tetragonal Ca3SnTe4 (P4/mmm) was studied in r²SCANh, where its calculated band gap equals 1.15 eV.

Within r2SCAN, L12 TiZn3 (Pm-3m) is found to have a shear modulus of 47 GPa and a Young's modulus of 124 GPa.

Bi3SiO7 (P63) was studied in r2SCAN, where its volume equals 13.9 Å³/atom.

fcc Os was studied in r2SCAN, where its net magnetic moment equals 0.00 μB/atom.